According to r2SCAN, tetragonal Sr2CaWO6 has a gap slope with pressure of 11.0 meV/GPa, a theoretical gap slope with log volume of -1.38 eV, a theoretical least direct gap slope with log volume of -2.47 eV and a hydrostatic bulk modulus of 126 GPa.
According to r²SCAN+U, SrFeNpO5 in C2/c has an electrons per atom (filled shells, Fe 3d) of 6.1, a band centre from the valence band top (filled shells, Fe 3d) of -3.71 eV, an electrons per atom (filled shells, Np 6d) of 1.7, a band centre from the valence band top (filled shells, Np 6d) of -4.85 eV, an electrons per atom (filled shells, Np 5f) of 3.6 and a band centre from the valence band top (filled shells, Np 5f) of -2.87 eV.
According to r²SCAN+rVV10, AgCuZnGeTe4 in No. 82 has a bulk modulus of 53 GPa.
At the r²SCAN+rVV10 level, PdSe8Cl2 in No. 61 shows a hole mass (along c) of 1.8 m_e, a hole mass (along a) of 2.2 m_e and a hole mass (along b) of 2.6 m_e.
At the r2SCAN level, RhIr2Zn in No. 12 shows a resistivity times mean free path along worst axis of 14.7 ×10⁻¹⁶ Ω m².
According to r²SCAN+U+rVV10, PbCuMn2Cl8 in Cmmm has a nearest neighbours (Cu–Cl) of 2.33 Å, a nearest neighbours (Mn–Cl) of 2.49 Å and a nearest neighbours (Pb–Cl) of 2.81 Å.
According to r2SCAN, Zr4PdC2 in Cmcm has a states at the Fermi level of 0.50 per eV per atom.
According to r²SCAN+rVV10, CuCrTe4 in No. 10 has a field gradient Vzz (Cu) of 0.86 ×10²¹ V/m², a field gradient's asymmetry (Cu) of 0.21, a quadrupole coupling size (Cu) of 4.58 MHz, a highest NQR line (Cu) of 2.31 MHz, a field gradient Vzz (Cr) of 0.87 ×10²¹ V/m² and a field gradient's asymmetry (Cr) of 0.34.
According to HSE06, Cs2Ca3Br8 in No. 12 has a theoretical band gap of 5.68 eV.
At the r2SCAN level, CrMnCuAu in I-4m2 shows a volume of 14.6 Å³ per atom.
According to r2SCAN, VPd9Cu2 in No. 123 has a largest spin moment within a sphere of 1.63 μB.
According to r²SCAN+rVV10, C10H10Cl2N2OS in No. 2 has a field gradient Vzz (O) of -14.8 ×10²¹ V/m², a field gradient's asymmetry (O) of 0.16, a quadrupole coupling size (O) of 9.16 MHz, a highest NQR line (O) of 2.73 MHz, a field gradient Vzz (S) of 20.1 ×10²¹ V/m² and a field gradient's asymmetry (S) of 0.84.